When FrIn(SeO$_4$)$_2$ (P$\bar{3}$) is calculated with r2SCAN shifted to the HSE06 gap, the onset of direct absorption at 1 per μm is 5.86 eV, the computed onset above band gap is 0.88 eV, the onset of direct absorption at 10 per μm is 6.25 eV, the direct absorption at 589 nm is 0.00 per μm and the efficiency of an ideal solar cell 0.5 μm thick by direct absorption is 0.0 %.
We ran r2SCAN shifted to the HSE06 gap on SrYF$_5$ (C2/c) and found that its onset of direct absorption at 1 per μm is 9.61 eV, its computed onset above band gap is 0.12 eV, its onset of direct absorption at 10 per μm is 10.34 eV, its direct absorption at 589 nm is 0.00 per μm and its efficiency of an ideal solar cell 0.5 μm thick by direct absorption is 0.0 %.
When Rb$_3$LaBr$_6$ (P2$_1$/c) is calculated with r2SCAN+rVV10 shifted to the HSE06 gap, the onset of direct absorption at 1 per μm is 5.92 eV, the computed onset above band gap is 0.09 eV, the onset of direct absorption at 10 per μm is 6.00 eV, the direct absorption at 589 nm is 0.00 per μm and the efficiency of an ideal solar cell 0.5 μm thick by direct absorption is 0.0 %.
When Y$_3$ReO$_8$ (P2$_1$/c) is calculated with r2SCAN shifted to the HSE06 gap, the onset of direct absorption at 1 per μm is 3.14 eV, the computed onset above band gap is 0.12 eV, the onset of direct absorption at 10 per μm is 3.40 eV, the direct absorption at 589 nm is 0.00 per μm and the efficiency of an ideal solar cell 0.5 μm thick by direct absorption is 3.0 %.
We ran r2SCAN+U+rVV10 shifted to the HSE06 gap on Mn$_2$BrF$_3$ (P$\bar{3}$m1) and found that its onset of direct absorption at 1 per μm is 5.29 eV, its computed onset above band gap is 0.98 eV, its onset of direct absorption at 10 per μm is 6.67 eV, its direct absorption at 589 nm is 0.00 per μm and its efficiency of an ideal solar cell 0.5 μm thick by direct absorption is 0.0 %.
When MgMn$_2$(PO$_4$)$_2$ (C2) is calculated with r2SCAN+U shifted to the HSE06 gap, the onset of direct absorption at 1 per μm is 5.54 eV, the computed onset above band gap is 1.36 eV, the onset of direct absorption at 10 per μm is 7.15 eV, the direct absorption at 589 nm is 0.00 per μm and the efficiency of an ideal solar cell 0.5 μm thick by direct absorption is 0.0 %.
We ran r2SCAN+rVV10 shifted to the HSE06 gap on C4H12O14P2Zn (P-1) and found that its onset of direct absorption at 1 per μm is 6.92 eV, its computed onset above band gap is 0.68 eV, its onset of direct absorption at 10 per μm is 8.36 eV, its direct absorption at 589 nm is 0.00 per μm and its efficiency of an ideal solar cell 0.5 μm thick by direct absorption is 0.0 %.
When SnP$_2$O$_6$ (P2$_1$/c) is calculated with r2SCAN+rVV10 shifted to the HSE06 gap, the onset of direct absorption at 1 per μm is 5.68 eV, the computed onset above band gap is 0.14 eV, the onset of direct absorption at 10 per μm is 5.81 eV, the direct absorption at 589 nm is 0.00 per μm and the efficiency of an ideal solar cell 0.5 μm thick by direct absorption is 0.0 %.
When Rb$_2$WO$_2$F$_4$ (C2/m) is calculated with r2SCAN shifted to the HSE06 gap, the onset of direct absorption at 1 per μm is 4.28 eV, the computed onset above band gap is 0.09 eV, the onset of direct absorption at 10 per μm is 6.23 eV, the direct absorption at 589 nm is 0.00 per μm and the efficiency of an ideal solar cell 0.5 μm thick by direct absorption is 0.0 %.
We ran r2SCAN+rVV10 shifted to the HSE06 gap on RbHgBrCl$_2$ (Cmcm) and found that its onset of direct absorption at 1 per μm is 3.65 eV, its computed onset above band gap is 0.79 eV, its onset of direct absorption at 10 per μm is 3.82 eV, its direct absorption at 589 nm is 0.00 per μm and its efficiency of an ideal solar cell 0.5 μm thick by direct absorption is 0.6 %.
We ran r2SCAN+rVV10 shifted to the HSE06 gap on Cs$_2$HfSeS$_2$ (Cmcm) and found that its onset of direct absorption at 1 per μm is 2.84 eV, its computed onset above band gap is 0.05 eV, its onset of direct absorption at 10 per μm is 3.06 eV, its direct absorption at 589 nm is 0.00 per μm and its efficiency of an ideal solar cell 0.5 μm thick by direct absorption is 6.5 %.
We ran r2SCAN+rVV10 shifted to the HSE06 gap on Ni2(m-dobdc) (C$_8$H$_2$Ni$_2$O$_6$) and found that its onset of direct absorption at 1 per μm is 3.80 eV, its computed onset above band gap is 0.00 eV, its onset of direct absorption at 10 per μm is 4.69 eV, its direct absorption at 589 nm is 0.00 per μm and its efficiency of an ideal solar cell 0.5 μm thick by direct absorption is 0.2 %.
We ran r2SCAN shifted to the HSE06 gap on CuMoC$_2$O$_4$NH$_5$ (P$\bar{1}$) and found that its onset of direct absorption at 1 per μm is 3.64 eV, its computed onset above band gap is 0.00 eV, its onset of direct absorption at 10 per μm is 3.65 eV, its direct absorption at 589 nm is 0.00 per μm and its efficiency of an ideal solar cell 0.5 μm thick by direct absorption is 0.8 %.
We ran r2SCAN shifted to the HSE06 gap on CsRb$_2$Tl$_3$F$_6$ (C2/m) and found that its onset of direct absorption at 1 per μm is 4.75 eV, its computed onset above band gap is 0.15 eV, its onset of direct absorption at 10 per μm is 5.04 eV, its direct absorption at 589 nm is 0.00 per μm and its efficiency of an ideal solar cell 0.5 μm thick by direct absorption is 0.0 %.
When LaSb3O9 (Cmcm) is calculated with r2SCAN shifted to the HSE06 gap, the onset of direct absorption at 1 per μm is 4.39 eV, the computed onset above band gap is 0.87 eV, the onset of direct absorption at 10 per μm is 5.18 eV, the direct absorption at 589 nm is 0.00 per μm and the efficiency of an ideal solar cell 0.5 μm thick by direct absorption is 0.0 %.
We ran r2SCAN shifted to the HSE06 gap with spin–orbit coupling on BiSnSbO$_6$ (P$\bar{3}$1c) and found that its onset of direct absorption at 1 per μm is 3.48 eV, its computed onset above band gap is 0.41 eV, its onset of direct absorption at 10 per μm is 3.84 eV, its direct absorption at 589 nm is 0.00 per μm and its efficiency of an ideal solar cell 0.5 μm thick by direct absorption is 1.2 %.